Sr4BaO5 [I4/m]; MACE-MPA-0 (machine-learned potential); bulk elastic modulus: 81 GPa
Al4Ga2InP7 [Imm2, no. 44]; PET-OMAD-S (machine-learned potential); bulk elastic modulus: 79 GPa
RhCuRb2F6 [Fm-3m, no. 225]; DFT-PBEsol; bulk elastic modulus: 76 GPa
TlVN2 [Fd-3m]; DFT-PBEsol; bulk elastic modulus: 117 GPa
Ga6InAs7 [R3m, no. 160]; MACE-MPA-0 (machine-learned potential); bulk elastic modulus: 59 GPa
Sn5GeC4 [Cm, no. 8]; MACE-MPA-0 (machine-learned potential); bulk elastic modulus: 98 GPa
VCaAsO6 [P312, no. 149]; PET-MAD-S 1.6 (machine-learned potential); bulk elastic modulus: 123 GPa
Ga5P2As2Sb [R3m, no. 160]; PET-OMAD-S (machine-learned potential); bulk elastic modulus: 65 GPa
Cu2Rb5KBr4 [C2/m, no. 12]; DFT-r2SCAN; bulk elastic modulus: 12 GPa
YCaPTe [R3m, no. 160]; DFT-PBEsol; bulk elastic modulus: 60 GPa
In3ZnCo4 [P4/mmm, no. 123]; HISS; bulk elastic modulus: 168 GPa
Pd3CaGe [Imma, no. 74]; DFT-r2SCAN; bulk elastic modulus: 63 GPa
Ni2Ti [Immm, no. 71]; SevenNet-l3i5 (machine-learned potential) (remark: doubtful: it relaxed to a cell whose proportions differ from the given one's by over 8%); bulk elastic modulus: 205 GPa
Hf3S [P6322]; DFT (LDA); bulk elastic modulus: 148 GPa
RhLa3S2 [I4/mmm, no. 139]; DFT-HSE06; bulk elastic modulus: 74 GPa
HgVC4N4S4 [I-4]; MACE-MPA-0 (machine-learned potential) (remark: doubtful: it relaxed to a cell whose proportions differ from the given one's by over 8%); bulk elastic modulus: 17 GPa